Computed values

We ran PET-OMat-S (machine-learned potential) on orthorhombic MnCoFe6Ni16 (Cmmm) and found that its speed of sound (shear waves, polycrystal) is 3.199 km/s and its Debye temperature from elastic wave velocities is 475.9 K. We ran SevenNet-l3i5 (machine-learned potential) on monoclinic Ba2Y4Se3S3 (C2/m) and found that its speed of sound (shear waves, polycrystal) is 2.392 km/s and its Debye temperature from elastic wave velocities is 268.4 K. We ran PET-OMat-S (machine-learned potential) on monoclinic Sc6GeTe2S3 (C2) and found that its speed of sound (shear waves, polycrystal) is 3.032 km/s and its Debye temperature from elastic wave velocities is 363.6 K. When orthorhombic CsPbIBr2 (cesium lead iodide dibromide) (Cmc21) is calculated with DFT-r2SCAN, the speed of sound (shear waves, polycrystal) is 1.164 km/s and the Debye temperature from elastic wave velocities is 111.7 K. We ran PET-OMat-S (machine-learned potential) on orthorhombic Mg3RuPd2In2Ge (Amm2) and found that its speed of sound (shear waves, polycrystal) is 2.070 km/s and its Debye temperature from elastic wave velocities is 263.4 K. When triclinic Mg4Pb4Te3SSe4 (P1) is calculated with SevenNet-l3i5 (machine-learned potential), the speed of sound (shear waves, polycrystal) is 1.718 km/s and the Debye temperature from elastic wave velocities is 190.1 K. We ran PET-MAD-S 1.6 (machine-learned potential) on orthorhombic Ta2V3Re6Si (Amm2) and found that its speed of sound (shear waves, polycrystal) is 2.446 km/s and its Debye temperature from elastic wave velocities is 333.9 K. We ran PET-OMAD-S (machine-learned potential) on tetragonal Zr2HfNbSi4Bi4 (I4mm) and found that its speed of sound (shear waves, polycrystal) is 2.666 km/s and its Debye temperature from elastic wave velocities is 321.8 K. We ran SevenNet-l3i5 (machine-learned potential) on monoclinic Ni4Fe4CoPd5 (Pm) and found that its speed of sound (shear waves, polycrystal) is 2.390 km/s and its Debye temperature from elastic wave velocities is 341.0 K. When monoclinic La2Ru3RhSi2P2 (C2) is calculated with MACE-MPA-0 (machine-learned potential), the speed of sound (shear waves, polycrystal) is 3.098 km/s and the Debye temperature from elastic wave velocities is 396.3 K. When HfTi2Pt2NiAl3 (Amm2) is calculated with DFT-PBEsol, the speed of sound (shear waves, polycrystal) is 2.742 km/s and the Debye temperature from elastic wave velocities is 366.5 K. We ran DFT-PBEsol on monoclinic Y2Au2SiGe (Cm) and found that its speed of sound (shear waves, polycrystal) is 2.397 km/s and its Debye temperature from elastic wave velocities is 293.2 K. We ran PET-OMat-S (machine-learned potential) on monoclinic Pt4Al3In3 (Cm) and found that its speed of sound (shear waves, polycrystal) is 2.106 km/s and its Debye temperature from elastic wave velocities is 266.3 K. When triclinic BaGe7As6P6 (P-1) is calculated with SevenNet-l3i5 (machine-learned potential), the speed of sound (shear waves, polycrystal) is 1.860 km/s and the Debye temperature from elastic wave velocities is 214.1 K. When triclinic Pt2Te2Se5S3 (P1) is calculated with r2SCAN+D3(BJ), the speed of sound (shear waves, polycrystal) is 1.592 km/s and the Debye temperature from elastic wave velocities is 183.5 K. When trigonal Sc3UCo6Ge2 (P3m1) is calculated with SevenNet-0 (machine-learned potential), the speed of sound (shear waves, polycrystal) is 1.915 km/s and the Debye temperature from elastic wave velocities is 264.7 K. When orthorhombic SrLaAuSTe2 (Cmcm) is calculated with DFT-PBEsol, the speed of sound (shear waves, polycrystal) is 1.984 km/s and the Debye temperature from elastic wave velocities is 216.6 K. When orthorhombic ScCo2Mg (Cmcm) is calculated with DFT-PBEsol, the speed of sound (shear waves, polycrystal) is 3.276 km/s and the Debye temperature from elastic wave velocities is 452.8 K. When monoclinic Sc4AsTe2Se2 (C2/m) is calculated with DFT-r2SCAN, the speed of sound (shear waves, polycrystal) is 2.831 km/s and the Debye temperature from elastic wave velocities is 320.3 K. We ran SevenNet-0 (machine-learned potential) on rhombohedral MgCr5TeSe7 (R3m) and found that its speed of sound (shear waves, polycrystal) is 1.919 km/s and its Debye temperature from elastic wave velocities is 227.8 K. When Y4Co2NiGa (Pmm2) is calculated with PET-OMat-S (machine-learned potential), the speed of sound (shear waves, polycrystal) is 1.997 km/s and the Debye temperature from elastic wave velocities is 242.5 K. We ran PET-OMat-S (machine-learned potential) on tetragonal Er2Ru3AuSn2 (P-4m2) and found that its speed of sound (shear waves, polycrystal) is 1.969 km/s and its Debye temperature from elastic wave velocities is 248.9 K. We ran DFT-r2SCAN on orthorhombic UNi3Pt2 (Imm2) and found that its speed of sound (shear waves, polycrystal) is 2.328 km/s and its Debye temperature from elastic wave velocities is 317.1 K. When tetragonal Hf4CoZn (P4/mmm) is calculated with DFT-r2SCAN, the speed of sound (shear waves, polycrystal) is 2.304 km/s and the Debye temperature from elastic wave velocities is 287.9 K. When HfZn3AlGa2 (C2/m) is calculated with DFT-r2SCAN, the speed of sound (shear waves, polycrystal) is 2.717 km/s and the Debye temperature from elastic wave velocities is 344.4 K. When tetragonal Pt10CdSbSi2 (I4/mmm) is calculated with PET-OMat-S (machine-learned potential), the speed of sound (shear waves, polycrystal) is 1.841 km/s and the Debye temperature from elastic wave velocities is 243.6 K. We ran DFT-r2SCAN on cubic Pb2SiGeO6 (Fm-3m) and found that its speed of sound (shear waves, polycrystal) is 3.644 km/s and its Debye temperature from elastic wave velocities is 545.4 K. When orthorhombic MgTa2Se2S2 (Pnnm) is calculated with DFT-PBEsol, the speed of sound (shear waves, polycrystal) is 2.644 km/s and the Debye temperature from elastic wave velocities is 327.6 K. When monoclinic Li3AlGa2O6 (C2/m) is calculated with SevenNet-0 (machine-learned potential), the speed of sound (shear waves, polycrystal) is 3.883 km/s and the Debye temperature from elastic wave velocities is 621.3 K. When Na2LiBa3SbBi2 (Amm2) is calculated with MACE-MPA-0 (machine-learned potential), the speed of sound (shear waves, polycrystal) is 1.652 km/s and the Debye temperature from elastic wave velocities is 165.3 K. When monoclinic CsZnBr3 (C2/m) is calculated with DFT-PBEsol, the speed of sound (shear waves, polycrystal) is 0.992 km/s and the Debye temperature from elastic wave velocities is 101.0 K. We ran DFT-PBEsol on orthorhombic MgTa2Se4 (Pnnm) and found that its speed of sound (shear waves, polycrystal) is 2.416 km/s and its Debye temperature from elastic wave velocities is 293.8 K.